Calculated properties

1. Cd1 Mg3 Te4 [P4̄3m, cubic], substitutional molybdenum impurity at the magnesium site, ordered compound, μi set to the pure elements: r²SCAN+rVV10 with HSE06 band edges (remark: not checked against measurements) E_form (EF at midgap) 4.29 eV, favored charge state for the Fermi level at the gap center 1 e
2. rhombohedral BaTiO₃, silicon interstitial, atoms exchanged with reservoirs of the pure elements: rev-vdW-DF2 with HSE06 band edges (remark: a lower state may be missing; not checked against measurements) E_form (EF at midgap) 0.13 eV, favored charge state for the Fermi level at the gap center 4 e
3. yttrium aluminum garnet (Y₃Al₅O₁₂), substitutional gold impurity at the yttrium site, atoms exchanged with reservoirs of the pure elements: HSE (remark: a hybrid suits this metal reservoir poorly; not checked against measurements) E_form (EF at midgap) 11.30 eV, favored charge state for the Fermi level at the gap center -1 e, defect formation energy ΔHD,q (q = +2, EF = EV) 10.60 eV, defect formation energy ΔHD,q (q = +1, EF = EV) 10.97 eV, defect formation energy ΔHD,q (q = 0, EF = EV) 11.92 eV, defect formation energy ΔHD,q (q = -1, EF = EV) 14.45 eV
4. zinc-blende ZnS [F4̄3m, cubic], iron interstitial, atoms exchanged with reservoirs of the pure elements: HSE (remark: a lower state may be missing; a hybrid suits this metal reservoir poorly; not checked against measurements) E_form (EF at midgap) 1.98 eV, favored charge state for the Fermi level at the gap center 1 e, defect formation energy ΔHD,q (q = +2, EF = EV) -1.19 eV, defect formation energy ΔHD,q (q = +1, EF = EV) 0.29 eV, defect formation energy ΔHD,q (q = 0, EF = EV) 3.55 eV